DFT results

According to PBEsol, orthorhombic Zr₂TiSiO₈ [Cmmm] (-3% strain along the [100] axis, no transverse cell relaxation) has a calculated bandgap energy of 1.73 eV.

At the PBE0@PBE level, orthorhombic AlB₃N₄ [Imm2] (P = 2 GPa) shows a calculated bandgap energy of 4.33 eV.